First-principles data

crystal, case, theory, remark, result
the reaction Mo(CH3)I3* → MoI3* + CH3* on Mo(110), -, harmonic transition-state theory on optB88-vdW//rev-vdW-DF2, the same calculation in rev-vdW-DF2 missed its lab check on barriers; a bond is so stretched that an adsorbate may be little more than its pieces; DFT didn't follow the whole path; the saddle is mainly another motion than the bond's breaking; further bonds break past the saddle, "log10 of the backward rate constant in s⁻¹ (300 °C, per site at unit coverages) 3.6"
breakdown of CCHCC already adsorbed on Al/Co-terminated CoAl(110) into CHC* and C2*, -, harmonic transition-state theory on rev-vdW-DF2, this method missed its lab check on barriers; the program warned about an electronic state, "log10 of the backward rate constant in s⁻¹ (300 °C, per site at unit coverages) 6.3"
the reaction H2* → 2 H* on Al-terminated RuAl(100) precovered with 7.4 Al per nm², 1.07 nm² cell, harmonic transition-state theory on r2SCAN+rVV10//rev-vdW-DF2, the same calculation in rev-vdW-DF2 missed its lab check on clean surfaces' barriers, "log10 of the backward rate constant in s⁻¹ (300 °C, per site at unit coverages) 7.5; log10 of the reaction probability per collision from the gas (300 °C) -7.3"
scission of surface-bound RuO(CH2CHCHCH2) into surface-bound RuO and CH2CHCHCH2 on Ru(10-15), -, harmonic transition-state theory on rev-vdW-DF2, "this method missed its lab check on barriers; the path may not begin at the reactant's pose; no saddle, as the path falls straight to the products", "log10 of the backward rate constant in s⁻¹ (300 °C, per site at unit coverages) 5.6"
elementary step cyclo[CH(SiI)CHCHCHCH]* → c-C5H5* + SiI* on the silicon-terminated tetragonal MoSi2(112) surface, -, harmonic transition-state theory on r2SCAN+rVV10//rev-vdW-DF2, the same calculation in rev-vdW-DF2 missed its lab check on barriers; the surface itself rearranges; a lower minimum than the products' lies just after the saddle, "log10 of the backward rate constant in s⁻¹ (300 °C, per site at unit coverages) 8.4"
the reaction H2* → 2 H* on Ir(111) precovered with 2.5 (EtCp) per nm², 1.61 nm² cell, harmonic transition-state theory on rev-vdW-DF2, this method missed its lab check on clean surfaces' barriers; the saddle is mainly another motion than the bond's breaking, "log10 of the backward rate constant in s⁻¹ (300 °C, per site at unit coverages) 3.7; log10 of the reaction probability per collision from the gas (300 °C, if the layer doesn't block it) -4.4"
CH2NH* → CH2* + NH* on the Si-terminated C49-TiSi2(021) surface (a < c < b), -, harmonic transition-state theory on optB88-vdW//rev-vdW-DF2, the same calculation in rev-vdW-DF2 missed its lab check on barriers, "log10 of the backward rate constant in s⁻¹ (300 °C, per site at unit coverages) -1.2; log10 of the reaction probability per collision from the gas (300 °C) 0.0"
fragmentation of surface-bound Mo(CO)2 into surface-bound Mo(CO) and CO on the (001) face of beta-Mo2N terminated by molybdenum and nitrogen, -, harmonic transition-state theory on rev-vdW-DF2, this method missed its lab check on barriers; the saddle has no imaginary mode on a rigid slab, "log10 of the backward rate constant in s⁻¹ (300 °C, per site at unit coverages) 11.0"
the reaction H2* → 2 H* on Rh(211) precovered with 15.0 H per nm², 1.07 nm² cell, harmonic transition-state theory on optB88-vdW//rev-vdW-DF2, the same calculation in rev-vdW-DF2 missed its lab check on clean surfaces' barriers; getting through the layer probably has a higher barrier, "log10 of the backward rate constant in s⁻¹ (300 °C, per site at unit coverages) 7.9; log10 of the reaction probability per collision from the gas (300 °C, if the layer doesn't block it) -2.2"
reaction Cu(hfac)* + H* → Cu* + Hhfac* on Al-terminated θ-CuAl2(001), "Hhfac: hexafluoroacetylacetone (enol), hfac: hexafluoroacetylacetonate", harmonic transition-state theory on r2SCAN+rVV10//rev-vdW-DF2, "the same calculation in rev-vdW-DF2 missed its lab check on barriers; the surface itself rearranges; a lower path, on which other bonds change too, may exist", "log10 of the backward rate constant in s⁻¹ (300 °C, per site at unit coverages) 3.0"
"PtSi(011) surface step from PtF2* + H* to PtF* + HF* (terminating layer Si, crystal axes b < a < c)", -, harmonic transition-state theory on rev-vdW-DF2, "this method missed its lab check on barriers; only an estimate, as no saddle converged; further bonds break past the saddle", "log10 of the backward rate constant in s⁻¹ (300 °C, per site at unit coverages) 0.8"